Simulation summary

Q: What does r2SCAN molecular dynamics give for one impact of a neutral 25 eV Ne atom on (100)-oriented Si slab with a 2×1 reconstruction and every dimer atom singly terminated by F (θ_i = 0°, b = 1.31 Å from Si at −2.5 Å and 0.63 Å from Si at −3.9 Å relative to the top, T_slab = 0 K) (remark: not checked against measurements; not converged with the k-mesh; one trajectory, not a mean)?
A: The relaxed neon depth below the host's highest atom, negative above it, for the atom that stays is 2.9 Å, the distance from the Ne that stays to the nearest Si atom (after relaxing) is 2.67 Å, the number of unrestored bonds in the slab between the remaining atoms, after relaxing is 2 and the number of new slab bonds among the atoms that stay, after relaxing is 0.00.